Calculated properties

According to rev-vdW-DF2, CHCHCO* → CHCHC* + O* on Ir(100) (remark: this method missed its lab check) has an activation barrier relative to the adsorbed reactant of 0.88 eV.
According to r2SCAN on r2SCAN+rVV10 geometries, the reaction Si-H + CH3OH → Si-OCH3 + H2 of one molecule with one Si-H bond in hydrogenated amorphous silicon, with 10% H (modelled as H12Si108) (at one 1.5 Å bond picked as typical, with the attacked Si bonded to H at 1.50, Si at 2.33, Si at 2.35 and Si at 2.48 Å, and the leaving H to 1 Si) (remark: not checked against measurements; a learned potential made the glass; some cells of the glass have a lower form) has a pre-reactive complex energy relative to the separated reactants (free molecule and empty glass) of 0.18 eV.